DFT results

Within revTPSS, the (010) surface of Ta2O5 (Pmmn) (19.7 Å film) is found to have a CBM depth below vacuum of 4.50 eV. When Ta2O5 (phase not stated) is measured, the electron affinity is 3.2 eV.
Within PBE+D3(BJ), the (100) facet of tetragonal Bi2O2S (I4/mmm) (3.8 Å thick film) is found to have a CBM depth below vacuum of 3.24 eV.
Within DFT-PBE, the (100) facet of tetragonal Na3BiO4 (I-42m) (7.9 Å thick film) is found to have a CBM depth below vacuum of 5.21 eV.
A 2D form of trigonal ordered In0.5Ga0.5S0.5Se0.5 (P3m1) (layer count 4) was studied in MS2, where its CBM depth below vacuum equals 4.62 eV.
The (010) surface of CaSc2ZrO6 (P21/c) (10.3 Å film) was studied in DFT-PBEsol, where its CBM depth below vacuum equals 3.44 eV.
A sheet of As2Se3 (C2/m) (4 layers) was studied in PBE+D3(BJ), where its CBM depth below vacuum equals 4.45 eV.
Within TPSS, the (010) facet of pseudobrookite-type MgTi2O5 (9.8 Å thick film) is found to have a CBM depth below vacuum of 5.07 eV.
The (010) facet of monoclinic ordered In0.8Al0.2As (Cm) (8.6 Å thick film) was studied in DFT-HSE06, where its CBM depth below vacuum equals 3.82 eV.
Within DFT-PBE, a (10-10) surface slab of GaSb (roughly 11 angstroms thick) is found to have a CBM depth below vacuum of 4.02 eV.
A 2D form of WS2 was studied in DFT-PBEsol, where its CBM depth below vacuum equals 3.80 eV.
The (11-20) facet of rhombohedral ordered Cd0.5Hg0.5S (R3m) (8.3 Å thick film) was studied in DFT-PBEsol, where its CBM depth below vacuum equals 4.64 eV.
Within HSE06@PBE, the (11-20) surface of Ga3P2As (P3m1) (5.8 Å film) is found to have a CBM depth below vacuum of 4.73 eV.
The (010) facet of orthorhombic Mg2CdO3 (Immm) (4.4 Å thick film) was studied in DFT-PBE, where its CBM depth below vacuum equals 3.20 eV.
A 2D form of monoclinic ordered W0.5Mo0.5Te2 (C2/m) (layer count 2) was studied in DFT (LDA), where its CBM depth below vacuum equals 4.03 eV.
Within DFT-HSE06, the (001) facet of MgO (4.3 Å thick film) is found to have a CBM depth below vacuum of 1.68 eV. As measured, MgO (Fm-3m) has an electron affinity of 1 eV.
Within DFT-PBEsol, a (110) surface slab of Na2Se (roughly 10 angstroms thick) is found to have a CBM depth below vacuum of 2.62 eV.